{"compound": "C9H12N2O2S", "space_group": "P21", "method": "r2SCAN+rVV10 shifted to the HSE06 gap", "direct absorption edge (α = 1 μm⁻¹) [eV]": 5.36, "calculated onset energy in excess of the band gap E_g [eV]": 0.16, "direct absorption edge (α = 10 μm⁻¹) [eV]": 5.44, "direct absorption coefficient at 589 nm [per μm]": 0.00, "η_max of an ideal 0.5 μm thick solar cell (direct transitions only) [%]": 0.0}
{"compound": "jadarite (LiNaHSiB3O8)", "method": "r2SCAN shifted to the HSE06 gap", "direct absorption edge (α = 1 μm⁻¹) [eV]": 7.94, "calculated onset energy in excess of the band gap E_g [eV]": 0.72, "direct absorption edge (α = 10 μm⁻¹) [eV]": 8.98, "direct absorption coefficient at 589 nm [per μm]": 0.00, "η_max of an ideal 0.5 μm thick solar cell (direct transitions only) [%]": 0.0}
{"compound": "trigonal Sn2MnSr3O9", "space_group": "P-3m1", "method": "r2SCAN+U shifted to the HSE06 gap", "direct absorption edge (α = 1 μm⁻¹) [eV]": 3.35, "calculated onset energy in excess of the band gap E_g [eV]": 0.78, "direct absorption edge (α = 10 μm⁻¹) [eV]": 3.69, "direct absorption coefficient at 589 nm [per μm]": 0.00, "η_max of an ideal 0.5 μm thick solar cell (direct transitions only) [%]": 2.0}
{"compound": "K2NaRhCl6", "space_group": "P-3m1", "method": "r2SCAN+rVV10 shifted to the HSE06 gap", "direct absorption edge (α = 1 μm⁻¹) [eV]": 3.69, "calculated onset energy in excess of the band gap E_g [eV]": 0.27, "direct absorption edge (α = 10 μm⁻¹) [eV]": 4.89, "direct absorption coefficient at 589 nm [per μm]": 0.00, "η_max of an ideal 0.5 μm thick solar cell (direct transitions only) [%]": 0.7}
{"compound": "rhombohedral HgPbLi2Br6", "space_group": "R3", "method": "r2SCAN+rVV10 shifted to the HSE06 gap", "direct absorption edge (α = 1 μm⁻¹) [eV]": 3.13, "calculated onset energy in excess of the band gap E_g [eV]": 0.15, "direct absorption edge (α = 10 μm⁻¹) [eV]": 3.17, "direct absorption coefficient at 589 nm [per μm]": 0.00, "η_max of an ideal 0.5 μm thick solar cell (direct transitions only) [%]": 2.7}
{"compound": "SrOsO5", "space_group": "Cc", "method": "r2SCAN shifted to the HSE06 gap", "direct absorption edge (α = 1 μm⁻¹) [eV]": 3.03, "calculated onset energy in excess of the band gap E_g [eV]": 0.20, "direct absorption edge (α = 10 μm⁻¹) [eV]": 3.52, "direct absorption coefficient at 589 nm [per μm]": 0.00, "η_max of an ideal 0.5 μm thick solar cell (direct transitions only) [%]": 3.9}
{"compound": "rhombohedral CdSrTl2Cl6", "space_group": "R-3", "method": "r2SCAN+rVV10 shifted to the HSE06 gap", "direct absorption edge (α = 1 μm⁻¹) [eV]": 5.32, "calculated onset energy in excess of the band gap E_g [eV]": 0.16, "direct absorption edge (α = 10 μm⁻¹) [eV]": 5.41, "direct absorption coefficient at 589 nm [per μm]": 0.00, "η_max of an ideal 0.5 μm thick solar cell (direct transitions only) [%]": 0.0}
{"compound": "Li3FeHP2O8", "space_group": "P-1", "method": "r2SCAN+U shifted to the HSE06 gap", "direct absorption edge (α = 1 μm⁻¹) [eV]": 5.87, "calculated onset energy in excess of the band gap E_g [eV]": 1.54, "direct absorption edge (α = 10 μm⁻¹) [eV]": 7.61, "direct absorption coefficient at 589 nm [per μm]": 0.00, "η_max of an ideal 0.5 μm thick solar cell (direct transitions only) [%]": 0.0}
{"compound": "monoclinic FeK2P2O6", "space_group": "C2/m", "method": "r2SCAN+U shifted to the HSE06 gap", "direct absorption edge (α = 1 μm⁻¹) [eV]": 5.14, "calculated onset energy in excess of the band gap E_g [eV]": 1.10, "direct absorption edge (α = 10 μm⁻¹) [eV]": 6.02, "direct absorption coefficient at 589 nm [per μm]": 0.00, "η_max of an ideal 0.5 μm thick solar cell (direct transitions only) [%]": 0.0}
{"compound": "triclinic C16H12Cl2O2S", "space_group": "P-1", "method": "r2SCAN+rVV10 shifted to the HSE06 gap", "direct absorption edge (α = 1 μm⁻¹) [eV]": 3.51, "calculated onset energy in excess of the band gap E_g [eV]": 0.04, "direct absorption edge (α = 10 μm⁻¹) [eV]": 3.52, "direct absorption coefficient at 589 nm [per μm]": 0.00, "η_max of an ideal 0.5 μm thick solar cell (direct transitions only) [%]": 1.2}
{"compound": "Na2CoGeO4", "space_group": "Pmn21", "method": "r2SCAN+U shifted to the HSE06 gap", "direct absorption edge (α = 1 μm⁻¹) [eV]": 4.11, "calculated onset energy in excess of the band gap E_g [eV]": 0.91, "direct absorption edge (α = 10 μm⁻¹) [eV]": 4.83, "direct absorption coefficient at 589 nm [per μm]": 0.00, "η_max of an ideal 0.5 μm thick solar cell (direct transitions only) [%]": 0.1}
{"compound": "AgTiO(AsO4)", "space_group": "C2/c", "method": "r2SCAN shifted to the HSE06 gap", "direct absorption edge (α = 1 μm⁻¹) [eV]": 3.35, "calculated onset energy in excess of the band gap E_g [eV]": 0.27, "direct absorption edge (α = 10 μm⁻¹) [eV]": 3.49, "direct absorption coefficient at 589 nm [per μm]": 0.00, "η_max of an ideal 0.5 μm thick solar cell (direct transitions only) [%]": 2.2}